DFT results

Calculations on InAl<sub>6</sub>P<sub>2</sub>As<sub>5</sub> (space group Imm2, no. 44) with r2SCAN meta-GGA yield a cell volume per atom of 22.9 Å³ per atom.
With HSE06 hybrid DFT, we obtain for Mg<sub>4</sub>Pd<sub>3</sub>Cd (space group R-3m, no. 166) a density of states N(E) averaged over approximately E<sub>F</sub> ± 0.2 eV of 0.293 states/eV per atom.
With PET-OMat-S (machine-learned potential), we obtain for SrPtGe<sub>3</sub> (space group I4mm, no. 107) a formation energy from the elements of -0.63 eV/atom.
With r²SCAN+D3(BJ), we obtain for C5H5NS3 (space group P-1) a formation energy from the elements of 0.01 eV/atom.
With TM, we obtain for Ge2Si2C (space group Imm2) (-2.4% biaxial strain in the (100) plane) a calculated electronic band gap of 0.00 eV.
Calculations on Ta2Pt2Se5Te3 (space group P3m1) with r²SCAN+rVV10 yield a density of states N(E) averaged over approximately E<sub>F</sub> ± 0.4 eV of 0.398 states/eV per atom, a G<sub>H</sub> of 23.28 GPa, a Hill-averaged Young's modulus of 58.07 GPa, a stiffness matrix element C11 of 128.4 GPa, a stiffness matrix element C12 of 36.26 GPa and a stiffness matrix element C13 of 19.40 GPa.
With DFT (PBEsol), we obtain for Ag<sub>9</sub>Li (space group Pmmm, no. 47) a G<sub>H</sub> of 35.77 GPa, a Hill-averaged Young's modulus of 96.22 GPa, a Poisson's ratio ν<sub>H</sub> in the Hill approximation of 0.345, an aggregate compressional wave velocity V<sub>P</sub> of 3.914 km s⁻¹, a transverse acoustic velocity v<sub>T</sub> in polycrystalline form of 1.905 km s⁻¹ and a Debye temperature from elastic wave velocities of 250.4 K.
Calculations on HfSi<sub>3</sub>C<sub>4</sub> (space group P-43m, no. 215) (Imm2 order with 50% unlike pairs) with AK13 yield an extinction coefficient at 193 nm of 2.217, a n<sub>avg</sub> (long-wavelength limit, mean over directions) of 2.889 and an extraordinary minus ordinary refractive index of 0.000.
Calculations on Ag<sub>5</sub>PO<sub>4</sub>F<sub>2</sub> (space group Amm2, no. 38) with SOGGA yield a formation energy from the elements of -0.96 eV/atom.
With SevenNet-0 (machine-learned potential), we obtain for In<sub>8</sub>As<sub>7</sub>Sb (space group P-4m2, no. 115) (+1.2% biaxial strain in the (001) plane) a cell volume per atom of 30.8 Å³ per atom.
With r2SCAN meta-GGA, we obtain for Na<sub>2</sub>MnSiSe<sub>4</sub> (space group P-4, no. 81) a formation energy from the elements of -0.98 eV/atom.
With DFT (PBEsol), we obtain for BeZn6Te7 (space group R3) a m<sub>h</sub>* (harmonic average over directions) of 0.212 m0, a G<sub>H</sub> of 26.25 GPa, a Hill-averaged Young's modulus of 67.46 GPa, a stiffness matrix element C11 of 92.62 GPa and a stiffness matrix element C12 of 34.89 GPa.